Calculated properties

Ru3Cu (P4/mmm, tetragonal) / PBEsol / lowest Γ-point phonon frequency excluding acoustic modes (imaginary reported as negative): 144.7 cm^-1 / basal-plane ρe-ph at 300 K: 14.81 micro-ohm cm / phonon-limited resistivity along the c axis at 300 K: 30.62 micro-ohm cm / electron-phonon coupling parameter: 0.735 / electronic mean free path at T = 300 K: 3.093 nm
CaZn2Sb2 (P-3m1) / PBEsol / near-Fermi-level density of states (DOS, window half-width ≈ 0.2 eV): 0.047 states/eV per atom